DFT results

Compound & Symmetry & Case & Functional & Magnetic moment [μB/atom] \\
\hline
HfTi2VSe8 & P2/m & sheet, 2 layers & BEEF-vdW & 0.10 \\
hafnium niobium titanium oxide (HfNbTi$_2$O$_8$) & Cmmm & - & HISS & 0.08 \\